Computed values

[r2SCAN] hexagonal Pt3CaLi2 in P6/mmm, #191, (0001) facet: surface formation energy = 1.05 J/m^2
[r²SCAN+U+rVV10] perovskite MnCaO3 in Pnma, #62, (1 0 0) facet: surface formation energy = 1.62 J/m^2
[r2SCAN] spinel Fe2ZnO4, (3 1 0) facet: surface formation energy = 1.28 J/m^2
[r2SCAN] orthorhombic NbBiO4 in Cmc21, #36, (1 1 0) facet: surface formation energy = 0.77 J/m^2